| formula | system | method | remark | samarium dissolution energy (bixbyite Sm<sub>2</sub>O<sub>3</sub> in, monoclinic HfO<sub>2</sub> out) [eV per Sm] |
|---|---|---|---|---|
| freestanding (100)-oriented Hf<sub>0.5</sub>Zr<sub>0.5</sub>O<sub>2</sub> thin film 6 cation layers thick, cut from the ferroelectric orthorhombic Pca2_1 phase | polarization parallel to c, Hf–Zr alternating plane stacking, 1 by 2 cell, uncovered surfaces, 2 Sm for Hf with 1 O vacancy per 51 Å² of cell area, dopants mid-slab | r2SCAN on r2SCAN+rVV10 geometries | not checked against measurements; the doped film is only metastable; includes a rearrangement of a face | 0.748 |